DFT results

Task: estimate the DFT-r2SCAN result for a-C:H (36% H) containing one added La atom (charge q = 0, average of all cells) (remark: the glass is a bond-switching model; charge or spin leaves the guest in some cells).
Answer: Bader net charge qB of La at the top of the migration barrier 1.73 e, total magnetisation at the diffusion saddle point 1 μB, distance from La to its nearest atom at the transition state of migration 2.08 Å and E_strain of the glass (transition state of migration) 4.08 eV

Task: estimate the DFT-r2SCAN result for an extra La atom in H-free amorphous silicon oxycarbide with 9% C (charge state q = +1, lowest-energy site per supercell, averaged over supercells) (remark: the glass is a bond-switching model).
Answer: Bader charge on the La atom 2.12 e and total spin magnetic moment 0 μB

Task: estimate the DFT-r2SCAN result for an extra La atom in amorphous SiOCN with 11% H (charge +1, mean over cells' lowest sites) (remark: the glass is a bond-switching model).
Answer: Bader charge on the La atom 2.23 e and total spin magnetic moment 0 μB

Task: estimate the DFT-r2SCAN result for an added La atom in organosilicate glass (SiCOH), methyl-to-silicon ratio 2:3 (charge state q = 0, lowest-energy site per supercell, averaged over supercells) (remark: the glass is a bond-switching model).
Answer: Bader charge on the La atom 2.01 e and total spin magnetic moment 1 μB

Q: What does DFT-r2SCAN give for an interstitial La in PSG, P/Si = 0.125 (charge q = +1, average of all cells) (remark: the glass is a bond-switching model)?
A: The Bader charge of La in the initial state of the migration is 2.24 e, the total magnetisation at the starting point of the migration path is 0 μB, the nearest-neighbor distance of La in the initial state of migration is 2.16 Å and the E_strain(IS) of the amorphous host, migration is 7.59 eV.

Q: What does DFT-r2SCAN give for a single La interstitial in amorphous SiO2 containing one OH group for every six Si atoms (charge state q = +2, lowest-energy site per supercell, averaged over supercells) (remark: the glass is a bond-switching model; charge or spin leaves the guest in some cells)?
A: The Bader charge on the La atom is 1.93 e and the total spin magnetic moment is 1 μB.

Q: What does DFT-r2SCAN give for an extra La atom in amorphous Ga2O3 (charge +1, mean over cells' lowest sites) (remark: a learned potential made the glass)?
A: The Bader charge on the La atom is 2.21 e and the total spin magnetic moment is 0 μB.

Task: estimate the DFT-r2SCAN result for an excess La atom in non-crystalline Si3N4 (charge state q = 0, lowest-energy site per supercell, averaged over supercells) (remark: a learned potential made the glass; the guest binds to a flaw of the glass in some cells; charge or spin leaves the guest in some cells).
Answer: Bader charge on the La atom 1.94 e and total spin magnetic moment 1 μB

Task: estimate the DFT-r2SCAN result for a pair made of interstitial hydrogen and an oxygen interstitial in hexagonal La2O3 in P-3m1, No. 164 (charge state -1, at the O site with 6 La neighbors at 2.73 Å).
Answer: average Bader charge of 2 La atoms 5.3 Å from the defect center 2.06 e

Task: estimate the DFT-r2SCAN result for lanthanum on a lattice site in Ir in Fm-3m, No. 225.
Answer: Bader charge on La 1.27 e, local magnetic moment on La 0.0 μB, relaxation volume ΔV_rel 12.6 Å3 and d_min(La-Ir) 2.81 Å

Task: estimate the DFT-r2SCAN result for lanthanum on a niobium site at a coherent twin boundary (CTB) on (112) in Nb in Im-3m, No. 229 (after a lateral shift from the ideal structure).
Answer: QTAIM charge of La in the site adjacent to the fault plane 0.22 e, shortest interatomic distance from La at the site adjacent to the fault plane (closest site) 2.857 Å, lanthanum Bader net charge away from the fault (bulk-like site) 0.15 e, shortest bond length of La in the bulk-like region away from the fault 2.948 Å and V_rel (far from the fault) 8.5 Å3

Q: What does DFT-r2SCAN give for an La atom inserted into amorphous SiBCN containing 8% H (charge state q = +1, lowest-energy site per supercell, averaged over supercells) (remark: the glass is a bond-switching model; the guest binds to a flaw of the glass in some cells)?
A: The Bader charge on the La atom is 2.01 e and the total spin magnetic moment is 0 μB.

Q: What does DFT-r2SCAN give for lanthanum on the silicon site in TiSi2 in Fddd, No. 70?
A: The Bader charge on La is 0.58 e, the local magnetic moment on La is 0.0 μB, the relaxation volume ΔV_rel is 17.1 Å3, the d_min(La-Ti) is 2.68 Å and the d_min(La-Si) is 2.82 Å.

Task: estimate the DFT-r2SCAN result for an extra La atom in organosilicate glass (SiCOH) with CH2 as a quarter of its bridges (charge +1, mean over cells) (remark: the glass is a bond-switching model; a saddle is unconfirmed).
Answer: Bader net charge qB of La at the top of the migration barrier 1.82 e, total magnetisation at the diffusion saddle point 0 μB, distance from La to its nearest atom at the transition state of migration 2.30 Å and E_strain of the glass (transition state of migration) 5.63 eV

Task: estimate the DFT-r2SCAN result for an excess La atom in non-crystalline Al2O3 (charge q = +3, average of all cells) (remark: a learned potential made the glass).
Answer: Bader charge of La in the initial state of the migration 2.19 e, total magnetisation at the starting point of the migration path 0 μB, nearest-neighbor distance of La in the initial state of migration 2.30 Å and E_strain(IS) of the amorphous host, migration 5.47 eV

Q: What does DFT-r2SCAN give for lanthanum on the titanium site in TiAl3 in I4/mmm, No. 139?
A: The Bader charge on La is 0.45 e, the local magnetic moment on La is 0.0 μB, the relaxation volume ΔV_rel is 24.1 Å3 and the d_min(La-Al) is 2.85 Å.

Q: What does DFT-r2SCAN give for an excess La atom in non-crystalline InGaZnO4 (charge q = +3, average of all cells) (remark: a learned potential made the glass)?
A: The Bader net charge qB of La at the top of the migration barrier is 2.11 e, the total magnetisation at the diffusion saddle point is 0 μB, the distance from La to its nearest atom at the transition state of migration is 2.20 Å and the E_strain of the glass (transition state of migration) is 6.11 eV.

Task: estimate the DFT-r2SCAN result for La on Ta's site in amorphous Ta36Si14N50 (mean over sites) (remark: a learned potential made the glass).
Answer: Bader charge on the La atom 1.66 e, Bader region volume of the La atom 17.9 Å3, magnetic moment of La 0.0 μB and nearest-neighbor distance of La 2.33 Å

Q: What does DFT-r2SCAN give for La on W's site at the coherent twin boundary on (112) in W in Im-3m?
A: The QTAIM charge of La in the site adjacent to the fault plane is 0.58 e, the shortest interatomic distance from La at the site adjacent to the fault plane (closest site) is 2.828 Å, the lanthanum Bader net charge away from the fault (bulk-like site) is 0.44 e, the shortest bond length of La in the bulk-like region away from the fault is 2.787 Å and the V_rel (far from the fault) is 8.0 Å3.

Q: What does DFT-r2SCAN give for an excess La atom in non-crystalline Si2N2O (charge state q = +3, lowest-energy site per supercell, averaged over supercells) (remark: a learned potential made the glass; the guest binds to a flaw of the glass in some cells)?
A: The Bader charge on the La atom is 2.17 e and the total spin magnetic moment is 0 μB.

Q: What does DFT-r2SCAN give for an extra La atom in amorphous Ta2O5 (charge +3, mean over cells) (remark: a learned potential made the glass)?
A: The Bader net charge qB of La at the top of the migration barrier is 2.18 e, the total magnetisation at the diffusion saddle point is 0 μB, the distance from La to its nearest atom at the transition state of migration is 2.19 Å and the E_strain of the glass (transition state of migration) is 4.70 eV.

Task: estimate the DFT-r2SCAN result for an excess La atom in non-crystalline Al2SiO5 (charge q = +3, average of all cells) (remark: a learned potential made the glass).
Answer: Bader net charge qB of La at the top of the migration barrier 2.17 e, total magnetisation at the diffusion saddle point 0 μB, distance from La to its nearest atom at the transition state of migration 2.27 Å and E_strain of the glass (transition state of migration) 7.08 eV

Q: What does DFT-r2SCAN give for cleavage along a (111) plane doped with La at Cu sites in Cu in Fm-3m, No. 225 (1 La per 4 primitive in-plane unit cells (planar density 4.52 × 10¹⁴ cm⁻²), electrically neutral cell, fracture plane between layers 2.06 Å apart, La inside the crystal before fracture) (remark: the guests by themselves already part the crystal)?
A: The Bader charge on La is 1.52 e, the d_min(La-Cu) is 3.009 Å and the expansion perpendicular to the sheet is 2.17 Å.